According to PET-MAD-S 1.6 (machine-learned potential), Ta_Hf in dihafnium silicide (space group I4/mcm, no. 140) (1 in 16) has a substitution energy of 0.3 eV.
At the optB88-vdW level, the PdPtAs4 (001) surface (space group P21/c, no. 14) (6.0 Å film) shows a theoretical band gap of 0.2 eV.
According to DFT (PBEsol), Hf_Ta in TaNbCo3Cu (space group R3m, no. 160) (1 in 4) has a density of states within about 0.4 eV of the Fermi level of 1.318 states/eV per atom.
At the r2SCAN meta-GGA level, the (100) surface of Sc5SeS5 (space group C2/m) (10.9 Å film) shows a density of states within about 0.2 eV of the Fermi level of 0.379 states/eV per atom.
At the DFT (PBEsol) level, the MnNiSn (11-20) surface (space group P63/mmc, no. 194) (6.5 Å film) shows a work function of 4.6 eV.
According to HSE06 hybrid DFT, CaTi2Ir2 (space group I4/mmm) has a density of states within about 0.4 eV of the Fermi level of 0.564 states/eV per atom.
According to rMS-RPBEl, Ti3Fe8Al (space group P3m1) (remark: doubtful) has a density of states within about 0.4 eV of the Fermi level of 0.733 states/eV per atom, a spin polarisation near the Fermi level of -6.31 % and a largest spin moment on one atom of 2.129 μB.
According to DFT-LDA, Ir_Mg in B4 magnesium selenide (4.17% Ir) has a net spin moment of the cell of 3 μB and a largest spin moment on one atom of 1.782 μB.
At the rVV10 level, a sheet of BiSeBr (space group P3m1) (1 layer) (remark: doubtful) shows an ionization energy of 6.3 eV.
According to HSE06 hybrid DFT, Sc4Pd2AuIn (space group R-3m, no. 166) has a theoretical band gap of 0.0 eV.
At the mTASK level, Be_i (q = 0) in SrBeSbH (space group P3m1, no. 156) (72-atom cell) shows a largest spin moment on one atom of 0.218 μB.
According to rSCAN, SC16 gallium arsenide (space group Pa-3, no. 205) has a theoretical gap between filled and empty levels of 0.000 eV.
According to DFT (PBEsol), N_i (q = 0) in UPd5Al2 (space group Fmmm, no. 69) (32-atom cell, from the pure elements) has a formation energy of -0.1 eV.
According to r2SCAN+rVV10, N_O (5-fold site) in RbLiCrO4 (space group P63, no. 173) (1 in 24) has a substitution energy of 5.1 eV.
At the r2SCAN+SOC level, TiAuAl (space group P-6m2, no. 187) (remark: doubtful: it includes the strain energy of another functional's geometry) shows a formation energy of -0.5 eV per atom.
According to vdW-DF, Cl_B in YRh3B2 (space group P6/mmm, no. 191) (1 in 12) (remark: doubtful: it includes the strain energy of another functional's geometry) has a substitution energy of 1.3 eV.